DFT results

Task: estimate the MACE-MPA-0 (machine-learned potential) result for YTi2Co2 (space group I4/mmm).
Answer: elastic modulus C44 49.49 GPa, VRH Poisson's ratio 0.325, polycrystalline longitudinal sound velocity 5.623 km s⁻¹, polycrystalline transverse sound velocity 2.867 km s⁻¹ and Debye temperature (elastic) 370.4 K

Q: What does PET-OMat-S (machine-learned potential) give for tetragonal Ag₁₂NbZrSb₂ (space group #139)?
A: The elastic modulus C44 is 37.92 GPa and the VRH Poisson's ratio is 0.398.

Q: What does PET-OMat-S (machine-learned potential) give for In2BiSe (space group P4/mmm)?
A: The elastic modulus C44 is 10.56 GPa, the VRH Poisson's ratio is 0.323, the polycrystalline longitudinal sound velocity is 3.017 km s⁻¹, the polycrystalline transverse sound velocity is 1.543 km s⁻¹ and the Debye temperature (elastic) is 167.2 K.

Task: estimate the PET-OMAD-S (machine-learned potential) result for rhombohedral Ga₇P₂AsSb₄ (space group #160).
Answer: elastic modulus C44 27.16 GPa, VRH Poisson's ratio 0.273, empirically estimated Vickers hardness 4.580 GPa, polycrystalline longitudinal sound velocity 4.300 km s⁻¹, polycrystalline transverse sound velocity 2.404 km s⁻¹ and Debye temperature (elastic) 272.0 K

Experimentally, CdGeAs2 (I-42d) has a C44 of 43.2 GPa (single crystal), a Poisson's ratio of 0.32, a longitudinal speed of sound of 3.78 km/s and a Debye temperature of 257 K (chalcopyrite, 4.2 K, from elastic constants).
Task: estimate the PBEsol result for chalcopyrite cadmium germanium arsenide (space group #122).
Answer: elastic modulus C44 38.48 GPa, VRH Poisson's ratio 0.297, polycrystalline longitudinal sound velocity 4.249 km s⁻¹, polycrystalline transverse sound velocity 2.283 km s⁻¹ and Debye temperature (elastic) 259.6 K

Q: What does PET-MAD-S 1.6 (machine-learned potential) give for tetragonal ScCd₂CuTe₄ (space group #121) (constrained to the CuCd₂GaTe₄ lattice)?
A: The elastic modulus C44 is 13.82 GPa, the VRH Poisson's ratio is 0.427, the polycrystalline longitudinal sound velocity is 3.421 km s⁻¹, the polycrystalline transverse sound velocity is 1.217 km s⁻¹ and the Debye temperature (elastic) is 130.9 K.

Q: What does PET-OMAD-S (machine-learned potential) give for rhombohedral ordered ScTlTe₁.₇₅Se₀.₂₅ (space group #160)?
A: The elastic modulus C44 is 20.28 GPa, the VRH Poisson's ratio is 0.290, the polycrystalline longitudinal sound velocity is 2.968 km s⁻¹, the polycrystalline transverse sound velocity is 1.614 km s⁻¹ and the Debye temperature (elastic) is 173.3 K.

Q: What does MACE-MPA-0 (machine-learned potential) give for trigonal Mo₂WTaC₄ (space group #156)?
A: The elastic modulus C44 is 111.0 GPa, the VRH Poisson's ratio is 0.328, the polycrystalline longitudinal sound velocity is 7.070 km s⁻¹, the polycrystalline transverse sound velocity is 3.575 km s⁻¹ and the Debye temperature (elastic) is 543.2 K.

Q: What does PET-OMAD-S (machine-learned potential) give for LiMgPt3Si (space group R3m)?
A: The elastic modulus C44 is 52.50 GPa, the VRH Poisson's ratio is 0.302, the polycrystalline longitudinal sound velocity is 4.601 km s⁻¹, the polycrystalline transverse sound velocity is 2.452 km s⁻¹ and the Debye temperature (elastic) is 327.0 K.

Task: estimate the MACE-MPA-0 (machine-learned potential) result for tetragonal NiNb₇ (space group #139).
Answer: elastic modulus C44 24.56 GPa, VRH Poisson's ratio 0.408, polycrystalline longitudinal sound velocity 5.274 km s⁻¹, polycrystalline transverse sound velocity 2.078 km s⁻¹ and Debye temperature (elastic) 271.0 K

Q: What does CHGNet 0.3.0 (machine-learned potential) give for rhombohedral Ni₃CoBaO₈ (space group #166)?
A: The elastic modulus C44 is 8.24 GPa, the VRH Poisson's ratio is 0.370, the polycrystalline longitudinal sound velocity is 4.550 km s⁻¹, the polycrystalline transverse sound velocity is 2.066 km s⁻¹ and the Debye temperature (elastic) is 291.1 K.

Q: What does HSE12s give for tetragonal MoVNb₂ (space group #123)?
A: The elastic modulus C44 is -30.78 GPa.

Task: estimate the PET-OMat-S (machine-learned potential) result for NaBiS2 (space group R3m).
Answer: elastic modulus C44 5.61 GPa, VRH Poisson's ratio 0.336, polycrystalline longitudinal sound velocity 3.445 km s⁻¹, polycrystalline transverse sound velocity 1.714 km s⁻¹ and Debye temperature (elastic) 195.9 K

Task: estimate the SevenNet-l3i5 (machine-learned potential) result for BaCeFe2O6 (space group P4/mmm).
Answer: elastic modulus C44 73.76 GPa, VRH Poisson's ratio 0.279, polycrystalline longitudinal sound velocity 5.928 km s⁻¹, polycrystalline transverse sound velocity 3.283 km s⁻¹ and Debye temperature (elastic) 469.2 K

Task: estimate the SevenNet-l3i5 (machine-learned potential) result for YCu2AlGa (space group I4mm).
Answer: elastic modulus C44 22.14 GPa, VRH Poisson's ratio 0.390, polycrystalline longitudinal sound velocity 4.338 km s⁻¹, polycrystalline transverse sound velocity 1.842 km s⁻¹ and Debye temperature (elastic) 239.2 K

When unstrained NaCrS2 (R-3m) is measured, the ordered moment is 2.48 μB (for Cr, powder neutron diffraction).
Task: estimate the r2SCAN result for trigonal NaCrS₂ (sodium chromium disulfide) (space group #164) (constrained to the NaRhS₂ lattice).
Answer: elastic modulus C44 38.94 GPa, highest spin magnetic moment among all atomic sites 2.946 μB, VRH Poisson's ratio 0.233, polycrystalline longitudinal sound velocity 6.321 km s⁻¹, polycrystalline transverse sound velocity 3.729 km s⁻¹ and Debye temperature (elastic) 471.4 K

Task: estimate the PET-OMat-S (machine-learned potential) result for tetragonal AgPd₆Pt (space group #123).
Answer: elastic modulus C44 65.46 GPa and VRH Poisson's ratio 0.387

Q: What does LDA give for rhombohedral HgNaF₃ (space group #161) (remark: doubtful: it relaxed to a cell whose proportions differ from the given one's by over 8%)?
A: The elastic modulus C44 is 1.52 GPa.

Q: What does PBEsol give for hexagonal AuSrAs (space group #194) (constrained to the SrAuP lattice)?
A: The elastic modulus C44 is 36.35 GPa, the VRH Poisson's ratio is 0.289, the polycrystalline longitudinal sound velocity is 4.118 km s⁻¹, the polycrystalline transverse sound velocity is 2.244 km s⁻¹ and the Debye temperature (elastic) is 264.0 K.

Task: estimate the MACE-MPA-0 (machine-learned potential) result for rhombohedral Ga₂AlLaO₆ (space group #148).
Answer: elastic modulus C44 39.68 GPa, VRH Poisson's ratio 0.316, polycrystalline longitudinal sound velocity 6.394 km s⁻¹, polycrystalline transverse sound velocity 3.319 km s⁻¹ and Debye temperature (elastic) 473.2 K

Q: What does PBEsol give for cubic Ga₄FeMn₃Co₈ (space group #221)?
A: The elastic modulus C44 is 158.2 GPa, the highest spin magnetic moment among all atomic sites is 2.687 μB, the VRH Poisson's ratio is 0.311, the polycrystalline longitudinal sound velocity is 6.192 km s⁻¹, the polycrystalline transverse sound velocity is 3.241 km s⁻¹ and the Debye temperature (elastic) is 482.8 K.

Task: estimate the SevenNet-0 (machine-learned potential) result for Zr4PtIn3 (space group P4/mmm).
Answer: elastic modulus C44 40.81 GPa, VRH Poisson's ratio 0.397, polycrystalline longitudinal sound velocity 3.876 km s⁻¹, polycrystalline transverse sound velocity 1.605 km s⁻¹ and Debye temperature (elastic) 194.7 K

Task: estimate the SevenNet-l3i5 (machine-learned potential) result for tetragonal Pb₅Sn₃O₈ (space group #107).
Answer: elastic modulus C44 10.17 GPa and VRH Poisson's ratio 0.284

Task: estimate the PET-OMAD-S (machine-learned potential) result for tetragonal ZnSr₄ (space group #139).
Answer: elastic modulus C44 11.86 GPa, VRH Poisson's ratio 0.213, polycrystalline longitudinal sound velocity 2.983 km s⁻¹, polycrystalline transverse sound velocity 1.801 km s⁻¹ and Debye temperature (elastic) 170.8 K

Task: estimate the PET-MAD-S 1.6 (machine-learned potential) result for tetragonal Zn₂Ba₂AsSbF₂ (space group #99).
Answer: elastic modulus C44 32.14 GPa, VRH Poisson's ratio 0.267, polycrystalline longitudinal sound velocity 3.785 km s⁻¹, polycrystalline transverse sound velocity 2.135 km s⁻¹ and Debye temperature (elastic) 249.5 K

Task: estimate the PET-OMat-S (machine-learned potential) result for rhombohedral Zn₂Au₂Pd (space group #166).
Answer: elastic modulus C44 36.60 GPa, VRH Poisson's ratio 0.393, polycrystalline longitudinal sound velocity 3.492 km s⁻¹, polycrystalline transverse sound velocity 1.466 km s⁻¹ and Debye temperature (elastic) 196.0 K

Q: What does MACE-MPA-0 (machine-learned potential) give for tetragonal AlAgCo₂ (space group #123)?
A: The elastic modulus C44 is 109.9 GPa, the VRH Poisson's ratio is 0.321, the polycrystalline longitudinal sound velocity is 5.142 km s⁻¹, the polycrystalline transverse sound velocity is 2.638 km s⁻¹ and the Debye temperature (elastic) is 371.9 K.

Q: What does GFN1-xTB (tight binding) give for tetragonal ordered GaAs₀.₇₅Sb₀.₂₅ (space group #115) (constrained to the In₄As₃Sb lattice)?
A: The elastic modulus C44 is 22.70 GPa, the VRH Poisson's ratio is 0.179, the polycrystalline longitudinal sound velocity is 3.391 km s⁻¹, the polycrystalline transverse sound velocity is 2.120 km s⁻¹ and the Debye temperature (elastic) is 224.4 K.

Task: estimate the LDA result for Ni2Ir4GaAl (space group P4/mmm) (remark: doubtful).
Answer: elastic modulus C44 180.3 GPa, VRH Poisson's ratio 0.363, polycrystalline longitudinal sound velocity 5.005 km s⁻¹, polycrystalline transverse sound velocity 2.322 km s⁻¹ and Debye temperature (elastic) 334.4 K

Task: estimate the PET-OMat-S (machine-learned potential) result for tetragonal CdNi₆Ta (space group #123).
Answer: elastic modulus C44 98.46 GPa, VRH Poisson's ratio 0.306, polycrystalline longitudinal sound velocity 5.113 km s⁻¹, polycrystalline transverse sound velocity 2.705 km s⁻¹ and Debye temperature (elastic) 387.0 K

Task: estimate the EAM (force field) result for tetragonal Ni₆CoW (space group #123).
Answer: elastic modulus C44 125.4 GPa, VRH Poisson's ratio 0.371, polycrystalline longitudinal sound velocity 4.987 km s⁻¹, polycrystalline transverse sound velocity 2.261 km s⁻¹ and Debye temperature (elastic) 337.9 K

Q: What does MACE-MPA-0 (machine-learned potential) give for PbBi2O6 (space group P-31m) (on the lattice of CaBi2O6)?
A: The elastic modulus C44 is 40.62 GPa, the VRH Poisson's ratio is 0.362, the polycrystalline longitudinal sound velocity is 4.329 km s⁻¹, the polycrystalline transverse sound velocity is 2.010 km s⁻¹ and the Debye temperature (elastic) is 270.9 K.